First-principles data

* 4H-SiC(0001), with one H on each top Si atom, reaction Si-H* + MoOCl4 → Si-MoOCl3* + HCl, 0.98 nm² cell, gas at 10 Pa: transition-state theory on optB88-vdW//r²SCAN+rVV10 (remark: r2SCAN+rVV10 missed its lab check on sticking probabilities; a lower path may exist; a spin crossing wasn't calculated; an electron probably moves on adsorption; on the hexagonally stacked one of this polytype's two terraces; with estimated vibrations) log10 of the forward rate constant from the adsorbed state (s⁻¹) at 250 °C -12.7
* β-Si3N4(0001) with mixed NH2 (6.0 per nm²) and NH (6.0 per nm²) termination, reaction N-Zr(C5H5)(NMe2)2* + NH3 → N-Zr(C5H5)(NH2)(NMe2)* + HNMe2 (co-reactant's ligand exchange; following N-H* + ZrCp(NMe2)3 → N-Zr(C5H5)(NMe2)2* + HNMe2; the grafted Zr is bonded to one NH of the surface), 1.50 nm² surface cell: rev-vdW-DF2//r²SCAN+rVV10 (remark: not checked against measurements) pre-reaction adsorption energy, negative when bound -0.30 eV, reaction energy from separated reactants to separated products 0.14 eV, reaction energy from separated reactants to separated products, best site found -0.10 eV, product-complex energy relative to the separated reactants (products adsorbed, not yet desorbed) 0.10 eV, E_des (product) 0.04 eV